A two-dimensional structure of MnNiS$_4$ (C2/m) (2-layer slab) was studied in rVV10 (remark: doubtful), where its spin polarisation near the Fermi level equals -29.88 %.